DFT results

Q: What does HISS give for the (0 1 0) B₅P₂AsSb₂ surface (Imm2, orthorhombic) (3.4 Å slab) (remark: doubtful: it includes the strain energy of another functional's geometry)?
A: The surface energy is 0.89 J/m2.